Calculations on Ta₃VSe₈ [R-3m] with r2SCAN+rVV10 yield an average Bader volume of Ta of 13.3 Å3, an average Bader volume of V of 10.4 Å3 and an average Bader volume of Se of 27.6 Å3.
With r2SCAN, we obtain for AgAu₄Sb [Cmmm] an average Bader volume of Ag of 16.2 Å3, an average Bader volume of Au of 19.5 Å3 and an average Bader volume of Sb of 18.9 Å3.
Calculations on Cs₂Au₂ZrTe₄ [C222] with r2SCAN+rVV10 yield an average Bader volume of Cs of 37.9 Å3, an average Bader volume of Au of 28.3 Å3, an average Bader volume of Zr of 16.3 Å3 and an average Bader volume of Te of 41.5 Å3.
Calculations on SrHfO3 [P4/mbm] with r2SCAN yield an average Bader volume of Sr of 16.6 Å3, an average Bader volume of Hf of 9.7 Å3 and an average Bader volume of O of 14.1 Å3.